Calculated properties

CoAl intermetallic (Pm-3m), phosphorus interstitial, other low-energy P position, neighbors Co ×3 and Al ×2, 1.03 Å to the nearest regular Co lattice site, off-site host Co | r2SCAN+rVV10 on rescaled r2SCAN geometries (remark: not checked against measurements; run without spin, though r2SCAN would give the crystal moments; the small cell strains the interstitial, raising its energy) | energy relative to the most stable r2SCAN site (P with 4 Co and 4 Al neighbors) excluding zero-point energy 0.11 eV
molybdenum nitride MoN (Pnma), boron interstitial, another low-energy configuration, B with 3 neighboring N, 1.65 Å from the closest N site of the perfect crystal | PBEsol on rescaled r2SCAN geometries (remark: not checked against measurements) | energy above the r2SCAN most stable configuration, 1-fold N-coordinated B with host N shifted from its lattice positions, ZPE not included -0.32 eV
titanium silicide TiSi$_2$ (Fddd), phosphorus interstitial, another low-energy configuration, substitutional P on the Si sublattice with the ejected Si left off-lattice, P with 5 Ti and 6 Si neighbors and 0.00 Å from the closest Si site of the perfect crystal | r2SCAN meta-GGA (remark: not checked against measurements; the lowest interstitial has a host atom off its site, which may take a high barrier to reach) | ZPE-uncorrected site energy measured from the r2SCAN-preferred phosphorus site (coordination of 5 Ti and 9 Si, host silicon displaced off the lattice sites) 0.00 eV
nickel silicide Ni$_2$Si (Pnma), sulfur interstitial, alternative low site, S in a 4 Ni + 2 Si environment, host Si displaced, 1.04 Å from the nearest perfect-lattice Si site | r2SCAN meta-GGA (remark: not checked against measurements; the small cell strains the interstitial, raising its energy) | energy relative to the most stable r2SCAN site (S with 4 Ni and 2 Si neighbors) excluding zero-point energy 0.16 eV
Ni (Fm-3m), bromine interstitial, FM order, additional low-lying site, 7 Ni around Br, nearest perfect-crystal Ni site 1.52 Å away | RPBE (remark: not checked against measurements; the small cell strains the interstitial, raising its energy) | energy relative to the lowest-energy RPBE site, with Br beside 6 Ni neighbors and host Ni displaced from lattice sites, ZPE excluded 0.06 eV
Ni$_2$Al$_3$ intermetallic (P-3m1), iodine interstitial, another low-energy site, I coordinated by 6 Al and 4 Ni, host Al and Ni displaced off the lattice sites, 0.71 Å from the nearest ideal Al site | r2SCAN meta-GGA (remark: not checked against measurements; the lowest interstitial has a host atom off its site, which may take a high barrier to reach) | ZPE-uncorrected site energy measured from the r2SCAN-preferred iodine site (coordination of 6 Ni and 6 Al, host aluminum displaced off the lattice sites) 0.20 eV
tantalum nitride Ta$_4$N$_5$ (I4/m), hydrogen interstitial, another low-energy configuration, H with 1 neighboring N, 1.22 Å from the closest N site of the perfect crystal | PBEsol on rescaled r2SCAN geometries (remark: not checked against measurements) | E − E$_{ref}$ (no ZPE, ref. = most stable site in r2SCAN, with H adjacent to 1 N) -0.06 eV
titanium carbide TiC (Fm-3m), argon interstitial, another low-energy configuration, substitutional Ar on the C sublattice with the ejected C left off-lattice, Ar with 6 Ti and 12 C neighbors and 0.04 Å from the closest C site of the perfect crystal | r2SCAN+rVV10 on rescaled r2SCAN geometries (remark: not checked against measurements; the lowest interstitial has a host atom off its site, which may take a high barrier to reach) | ZPE-uncorrected site energy measured from the r2SCAN-preferred argon site (coordination of 6 Ti and 4 C, host carbon displaced off the lattice sites) 0.09 eV
Ni$_3$Al intermetallic (Pm-3m), iodine interstitial, another low site, I takes a site of Al and pushes that atom out, I next to 12 Ni, one Al atom moved from its own site to a site of Ni, host Ni displaced off the lattice sites, 0.04 Å from the nearest ideal Al site | r2SCAN meta-GGA (remark: not checked against measurements; run without spin, though r2SCAN would give the crystal moments; the lowest interstitial has a host atom off its site, which may take a high barrier to reach; the small cell strains the interstitial, raising its energy) | relative energy (above r2SCAN's most stable site, which has I next to 12 Ni, one Al atom moved from its own site to a site of Ni, host Ni displaced off the lattice sites; without zero-point energy) 0.07 eV